We ran harmonic transition-state theory on RPBE//rev-vdW-DF2 on the reaction of adsorbed N,N'-dimethylacetamidinate with adsorbed CH3OH to give adsorbed N,N'-dimethylacetamidine and adsorbed CH3O on Co(0001) (HMe-amd: N,N'-dimethylacetamidine, Me-amd: N,N'-dimethylacetamidinate) and found that its 200 °C forward rate constant per site at unit coverages, log10(k/s⁻¹) is 9.1, its 300 °C forward rate constant per site at unit coverages, log10(k/s⁻¹) is 9.6, its 400 °C forward rate constant per site at unit coverages, log10(k/s⁻¹) is 9.9 and its log10 of the reverse rate coefficient in s⁻¹ per surface site at 300 °C, for unit coverages of the reacting species is 11.9. We ran harmonic transition-state theory on optB88-vdW//rev-vdW-DF2 on the reaction Ru(cymene)(chd)* → Ru(chd)* + cymene* on Ru(10-15) precovered with 11.8 H per nm² (1.69 nm² cell, chd: 1,3-cyclohexadiene, cymene: p-cymene) (remark: the same calculation in rev-vdW-DF2 missed its lab check on clean surfaces' barriers; an adsorbate's ring lies on the surface, and has nearly left its metal; an adsorbed state may be short-lived; it may split as it lands; the barrier may be far too high, as the path may not begin at the reactant's lowest pose; the barrier may be far too high, as the top wasn't joined to the reactant; no saddle, as the path falls straight to the products; may be too fast, as any rise to the separated fragments isn't counted) and found that its lg(k_fwd/s⁻¹) at 200 °C is 9.9, its lg(k_fwd/s⁻¹) at 300 °C is 10.4 and its lg(k_fwd/s⁻¹) at 400 °C is 10.8. When the reaction Pt(CH3)2(cod)* + O* → Pt(CH3)2* + cyclo[CH(O)CH2CH2CHCHCH2CH2CH]* on Pt(111) (cod: 1,5-cyclooctadiene) is calculated with harmonic transition-state theory on rev-vdW-DF2 (remark: this method missed its lab check on barriers; only an estimate, as no saddle converged), the 200 °C forward rate constant per site at unit coverages, log10(k/s⁻¹) is -0.8, the 300 °C forward rate constant per site at unit coverages, log10(k/s⁻¹) is 2.1, the 400 °C forward rate constant per site at unit coverages, log10(k/s⁻¹) is 4.1 and the log10 of the reverse rate coefficient in s⁻¹ per surface site at 300 °C, for unit coverages of the reacting species is -1.9. We ran harmonic transition-state theory on optB88-vdW//rev-vdW-DF2 on the reaction Ru(cyclo[CH2CHCHCHCHCH])* → Ru* + cyclo[CH2CHCHCHCHCH]* on Ru/Si-terminated CsCl-type RuSi(110) precovered with 14.4 Si per nm² (surface cell area 0.97 nm²) (remark: the same calculation in rev-vdW-DF2 missed its lab check on clean surfaces' barriers; only an estimate, as no saddle converged) and found that its lg(k_fwd/s⁻¹) at 200 °C is -8.8, its lg(k_fwd/s⁻¹) at 300 °C is -4.7, its lg(k_fwd/s⁻¹) at 400 °C is -1.9 and its log10 of the reverse rate coefficient in s⁻¹ per surface site at 300 °C, for unit coverages of the reacting species is -5.2. We ran harmonic transition-state theory on r²SCAN+rVV10//rev-vdW-DF2 on the elementary step CH3OH* → CH2OH* + H* on Cl-covered Ir(111) with 7.8 preadsorbed Cl atoms per nm² (surface cell area 1.03 nm²) (remark: the same calculation in rev-vdW-DF2 missed its lab check on clean surfaces' barriers; the layer rearranges into a higher form than its reference, and a lower one may exist; the barrier may be too high, as the path starts above the reactants' lowest state; the search may have missed a lower arrangement of the layer) and found that its lg(k_fwd/s⁻¹) at 200 °C is 2.1, its lg(k_fwd/s⁻¹) at 300 °C is 4.0, its lg(k_fwd/s⁻¹) at 400 °C is 5.4 and its log10 of the reverse rate coefficient in s⁻¹ per surface site at 300 °C, for unit coverages of the reacting species is 9.1. When the reaction AlCl3* → AlCl2* + Cl* on Al-terminated γ-TiAl(110) precovered with 8.8 CH3 per nm² (surface cell area 1.37 nm²) is calculated with harmonic transition-state theory on optB88-vdW//rev-vdW-DF2 (remark: the same calculation in rev-vdW-DF2 missed its lab check on clean surfaces' barriers; the surface itself rearranges; the layer rearranges into a lower form than its reference; the layer has a lower arrangement that the search missed; counts from the reactant's rearranged layer; the search may have missed a lower arrangement of the layer; may include a further rebuilding of the surface; the layer is metastable; no saddle, and the path may rise further; may be too fast, as any rise to the separated fragments isn't counted), the lg(k_fwd/s⁻¹) at 200 °C is 10.7, the lg(k_fwd/s⁻¹) at 300 °C is 10.9 and the lg(k_fwd/s⁻¹) at 400 °C is 11.1. We ran harmonic transition-state theory on r²SCAN+rVV10//rev-vdW-DF2 on the reaction CH3CH(CH2)CH3* → CH3C(CH2)CH3* + H* on Al-terminated D023-ZrAl3(110) (remark: the same calculation in rev-vdW-DF2 missed its lab check on barriers) and found that its lg(k_fwd/s⁻¹) at 200 °C is 4.0, its lg(k_fwd/s⁻¹) at 300 °C is 5.5, its lg(k_fwd/s⁻¹) at 400 °C is 6.6 and its log10 of the reverse rate coefficient in s⁻¹ per surface site at 300 °C, for unit coverages of the reacting species is 6.7. When bond scission in adsorbed CH3N yielding CH2N* + H* on the Ni/Si termination of NiSi(010) (Miller indices for b < a < c) is calculated with harmonic transition-state theory on rev-vdW-DF2 (remark: this method missed its lab check on barriers; the barrier may be too low, as DFT didn't follow the whole path), the lg(k_fwd/s⁻¹) at 200 °C is 1.0, the lg(k_fwd/s⁻¹) at 300 °C is 3.0, the lg(k_fwd/s⁻¹) at 400 °C is 4.5 and the log10 of the reverse rate coefficient in s⁻¹ per surface site at 300 °C, for unit coverages of the reacting species is 6.9.